Simulation summary

the indium gallium aluminum arsenide InGa3Al2As6 (P3m1, no. 156) (+1% (11-20) biaxial strain) was studied in DFT (LDA) (remark: doubtful: the gap is so narrow that the bands may be crossed or inverted), where its calculated energy gap equals 0.04 eV.
Within HSE06@PBE, the rubidium tantalum oxide Rb3TaO8 (I-42m, no. 121) is found to have a calculated energy gap of 5.47 eV.
KGaF4 (potassium tetrafluorogallate) (I-4m2, no. 119) was studied in DFT (r2SCAN), where its calculated energy gap equals 6.02 eV.
Within DFT-PBE, the lithium calcium gallium arsenide LiCaGaAs2 (P3m1, no. 156) (-2.4% (0001) biaxial strain) is found to have a calculated energy gap of 0.00 eV.